Simulation summary

formula & symmetry & method & result \\
\hline
rhombohedral BiAt3 & R-3 & vdW-DF2 & formation energy per atom -0.59 eV atom⁻¹ \\
Hf2Sn & P63/mmc & DFT-LDA & V/N 20.3 Å³ per atom \\